First-principles data

r2SCAN+rVV10 predicts that KGd2CuS4 (Cmcm, No. 63) has a density of 4.94 g/cm³, an energy above competing phases of -24 meV/atom and a cohesive energy of 5.15 eV/atom.
r²SCAN predicts that Ruddlesden-Popper SrSm2Al2O7 has a density of 6.71 g/cm³ and an energy above competing phases of -18 meV/atom.
r²SCAN predicts that KHBPO5 (P1, No. 1) has a density of 2.66 g/cm³, an energy above competing phases of 10 meV/atom and a cohesive energy of 5.26 eV/atom.
r²SCAN gives LuCuAu (Imm2, No. 44) a density of 12.93 g/cm³, an energy above competing phases of 66 meV/atom, a cohesive energy of 4.46 eV/atom and a states at Fermi level of 0.48 per eV per atom.
r²SCAN predicts that CaPtIn2 (Cmcm) has a density of 8.51 g/cm³, an energy above competing phases of -52 meV/atom, a cohesive energy of 3.97 eV/atom and a states at Fermi level of 0.40 per eV per atom.
GGA-PBEsol gives Ca5Pd3Sb2 (R-3m, No. 166) a density of 5.45 g/cm³ and a states at Fermi level of 0.36 per eV per atom.
r2SCAN+rVV10 gives LuAuSe2 (P2/c, No. 13) a density of 8.85 g/cm³, an energy above competing phases of 100 meV/atom and a cohesive energy of 4.68 eV/atom.
r2SCAN+rVV10 predicts that Tl2CdGeSe4 (I-42m) has a density of 7.01 g/cm³, an energy above competing phases of -21 meV/atom and a cohesive energy of 3.14 eV/atom. Experimentally, it has a density of 6.995 g/cm³ (tetragonal, calculated from X-ray lattice parameters).